gaseous BH2(PH3) (name: dihydrido(phosphine)boron) was studied in CCSD(T)//ωB97X-D3(BJ) (remark: not checked against measurements), where its VIE equals 6.88 eV, its AIE equals 6.63 eV, its AEA (anion rearranges) equals 2.94 eV and its anion VDE (rearranged anion structure) equals 3.37 eV.
gaseous MnO (name: manganese monoxide) was studied in CCSD(T)//ωB97X-D3(BJ), where its VIE equals 8.80 eV.
Within CCSD(T)//ωB97X-D3(BJ), gaseous InCl2(PH3) (name: dichloro(phosphine)indium) (remark: not checked against measurements) is found to have a VIE of 8.11 eV, an AIE of 6.98 eV, a vertical electron affinity of 2.16 eV, an AEA of 3.07 eV and a VDE of the anion of 3.77 eV.
Within r²SCAN-D4//ωB97X-D3(BJ), gaseous InBr3(NCMe) (name: (acetonitrile)tribromoindium) (remark: not checked against measurements) is found to have a VIE of 9.16 eV, an AIE of 8.95 eV, a vertical electron affinity of 0.43 eV, an AEA (anion consists of loosely bound fragments) of 2.14 eV and a VDE of the anionic complex of weakly interacting fragments of 3.82 eV.
Within CCSD(T)//ωB97X-D3(BJ), gaseous SiF4 (name: silicon tetrafluoride) is found to have a VIE of 16.51 eV and an AIE of 15.56 eV.
gaseous Si(iPr)4 (name: tetraisopropylsilane) was studied in ωB97M-V//ωB97X-D3(BJ) (remark: not checked against measurements), where its VIE equals 9.12 eV and its AIE equals 8.17 eV.
Within PBE0-D3(BJ)//ωB97X-D3(BJ), gaseous ZnH(SiH3) (name: hydrido(silyl)zinc) (remark: not checked against measurements) is found to have a VIE of 9.45 eV, an AIE of 8.93 eV, an AEA of 0.13 eV and a VDE of the anion of 0.74 eV.
Within r²SCAN-D4//ωB97X-D3(BJ), gaseous SnEt4 (name: tetraethyltin) (remark: not checked against measurements) is found to have a VIE of 8.25 eV and an AIE of 7.65 eV.
gaseous CHCl2I (name: dichloroiodomethane) was studied in r²SCAN-D4//ωB97X-D3(BJ) (remark: this method's mean absolute error is over its lab check's limit), where its VIE equals 9.56 eV.
Within r²SCAN-D4//ωB97X-D3(BJ), gaseous MoH2Cl3 (name: trichlorodihydridomolybdenum) (remark: not checked against measurements) is found to have a VIE of 8.78 eV, an IE_ad (rearranged cation structure) of 8.33 eV, a vertical electron affinity of 1.69 eV, an AEA of 2.51 eV and a VDE of the anion of 3.12 eV.
Within ωB97M-V//ωB97X-D3(BJ), gaseous AlCl2(NMe2) (name: dichloro(dimethylamido)aluminium) is found to have a VIE of 8.87 eV.
Within ωB97M-V//ωB97X-D3(BJ), gaseous SbF4 (name: antimony tetrafluoride) (remark: not checked against measurements) is found to have a VIE of 11.47 eV, an AIE of 9.97 eV, a vertical electron affinity of 3.69 eV, an AEA of 4.68 eV and a VDE of the anion of 5.37 eV.